With rev-vdW-DF2//r²SCAN+rVV10, we obtain for the etch step (*O)3Si(NH2) + HF(g) → (*O)2SiF(NH2) + *OH (HF breaking the Si-O back bond) on α-cristobalite SiO2(101) with 4.9 NH2 per nm² (1.63 nm² cell) (remark: r2SCAN+rVV10 missed its lab check on barriers; a higher saddle may lie on the way; the saddle covers only a later part of the step; the surface is metastable, as it has a lower form) an activation energy from the adsorbed state of 1.40 eV and a transition-state energy relative to the separated reactants of 0.75 eV.
Calculations on the etch step (*N)2(*NH)SiF + HF(g) + iPrOH(g) → (*N)2SiF2···*NH2 + CH3(CH(CH3)(OH))(g) (HF adding across the Si-N back bond (to *NH), with iPrOH as the proton's relay) on β-Si3N4(0001) with 6.0 NH2 and 6.0 NH per nm² (1.50 nm² cell) with HSE06-D3(BJ)//r²SCAN+rVV10 (remark: r2SCAN+rVV10 missed its lab check on barriers) yield an activation energy from the adsorbed state of 1.38 eV, a transition-state energy relative to the separated reactants of 0.04 eV, a barrier for the reverse step, starting from the adsorbed products of 0.52 eV and an overall barrier height with desorption, max(Ej − Ei) for state j after state i of 1.56 eV.
Calculations on the reaction SiHCl3(g) → SiHCl2* + Cl* (dissociative adsorption) at two top atoms that face each other across a trough (bare Si and bare Si) on Si(110) surface with its remaining dangling bonds terminated by H (1.25 nm² cell) with r²SCAN+rVV10 (remark: this method missed its lab check on barriers) yield an activation energy from the adsorbed state of 0.37 eV, a transition-state energy relative to the separated reactants of 0.07 eV, a reverse reaction barrier of 2.25 eV and a ΔE‡_overall, largest rise from any state to a subsequent one of 0.37 eV.
Calculations on the etch step Cl2(g) → Cl (on a further I) + Cl (on the site's own Ge), with none of the surface's bonds parted, and I-I formed (the first reaction of Cl2 near the Ge-Ge dimer bond of (*Ge)2(*GeI)GeI) on Ge(100) 2×1 with both atoms of every dimer bearing one I (1.28 nm² cell) with rev-vdW-DF2//r²SCAN+rVV10 (remark: r2SCAN+rVV10 missed its lab check on barriers; a lower path may exist; another bond may react more easily) yield an activation energy from the adsorbed state of 0.79 eV, a transition-state energy relative to the separated reactants of 0.51 eV, an Ea,rev of 0.48 eV and a max_(i<j) (Ej − Ei) along the reaction path of 0.79 eV.